First-principles data

hexagonal Ga3Nb2Hf3 in P63/mcm / r2SCAN / Nb–Nb nearest-neighbor distance 2.72 angstrom / nearest-neighbour bond length d(Hf–Ga) 2.74 angstrom
SrAg2SnS4 in I222 / r2SCAN / principal EFG component V_zz at the Ag site -13.8 ×10²¹ V/m² / η_Q(Ag) 0.78 / principal EFG component V_zz at the Sr site -2.38 ×10²¹ V/m² / η_Q(Sr) 0.21 / absolute value of eQV_zz/h at the strontium nucleus 17.6 MHz / highest NQR transition frequency for Sr 2.92 MHz
monoclinic Ga2Au4Ag3 in C2/m / r2SCAN / unscreened free-carrier plasma energy ħω_p 7.21 eV / minimum Drude plasma frequency over polarization directions 6.54 eV / −ε_1/ε_2 at 633 nm 1.8 / solar absorptance α_s (opaque) 21 % / T_lum (film thickness 10 nm) 34 % / hyperbolic window width 0.00 eV
tetragonal Pa2AcLaO8 in I-4m2 / r2SCAN / atomic volume 14.4 Å3/atom
orthorhombic AgF2 (argentic fluoride) in Immm / r2SCAN+rVV10 / nearest-neighbour bond length d(Ag–F) 2.12 angstrom
orthorhombic KNdC2O6 in Pmn21 / r2SCAN / energy spacing of the two uppermost valence bands 0.00 eV
rhombohedral InAuAg2La4 in R-3m / r2SCAN / bulk elastic modulus 58 GPa
orthorhombic CuSeO4 (cupric selenate) in C2221 / r2SCAN / nearest-neighbour bond length d(Se–O) 1.64 angstrom / nearest-neighbour bond length d(Cu–O) 1.93 angstrom